## bare p(2×2) buckled-dimer (100) surface of germanium modified by adding 3.1 HCl per square nanometer, recoil ejection of GeCl from the surface, center-of-mass impulse on GeCl along the outward normal, with its Ge atom 2.03 Å below the highest atom and 3 Ge-Ge bonds to the substrate, cell area 1.28 nm², T = 0 K
r2SCAN results
⟨d(Ge-Ge)⟩ to the surface before the kick: 2.48 Å
Ge–Cl distance inside the group before the recoil kick: 2.19 Å
total Bader charge of the group before recoil: -0.08 e